Crystal	Space group	System	Functional	Density of states within about 0.2 eV of the Fermi energy [states/eV per atom]
Cu3Mo4	Fmmm	with the lattice vectors of Mo4Ag3	r²SCAN	0.786
Hf3Ti3C4	P3m1	with the lattice vectors of Ti3V3C4	GGA-PBEsol	0.228
MoSi	P213	-	TM	0.667
In3Rh2	P-3m1	-	LAK	0.606